Calculated properties

## GeSSe, 2D sheet, in-plane ε_xx = ε_yy = -0.8%
DFT-PBE results
remark: doubtful: the gap is so narrow that the bands may be crossed or inverted
computed min. direct gap: 0.714 eV

## GaFeO3 in R32, -1.2% biaxial strain in the (11-20) plane
CHGNet 0.3.0 (machine-learned potential) results
remark: not the ground state
volume per atom: 10.2 Å³/atom

## CsLuC2O6 in C2/c
DFT-PBEsol results
CBM effective mass: 1.04 m₀

## Ba3SnTi2O9 in P4/mmm, under 15 GPa
DFT (r2SCAN) results
CBM effective mass: 0.65 m₀

## Fe2Pt3Ni3 in Pmm2, +1.6% isotropic strain within the (001) plane
EAM (force field) results
strain energy: 4.806 meV atom⁻¹
average in-plane stress (tensile positive): 3.920 GPa

## Li3La in P4/mmm
DFT-PBEsol results
remark: without LO-TO splitting
highest optical phonon frequency at Γ: 309 cm^-1

## RePtS2Te2 in Imm2, +1% isotropic strain within the (100) plane
DFT-PBEsol results
computed bandgap energy: 0.00 eV

## Zn3V2O8 in Cmce
PBE+U results
highest spin moment of any atom: 0.000 Bohr magnetons

## antifluorite Mg2Sn in Fm-3m, at 4.5 GPa
SCAN results
remark: doubtful: the gap is so narrow that the bands may be crossed or inverted
computed bandgap energy: 0.12 eV
measured: Mg2Sn (antifluorite, Fm-3m) at ambient pressure: band gap = 0.32 eV

## AlN in F-43m, uniaxial strain ε = +1.5% along [111]
PBE+D4 results
strain energy: 3.029 meV atom⁻¹
axial stress under uniaxial loading (tensile positive): 6.328 GPa

## Cu2InAlSe4 in I-4, -1.5% uniaxial strain along [100]
DFT-PBEsol results
volume per atom: 22.6 Å³/atom

## SnGe2SiO8 in Imm2, under 4 GPa
DFT (LDA) results
CBM effective mass: 0.29 m₀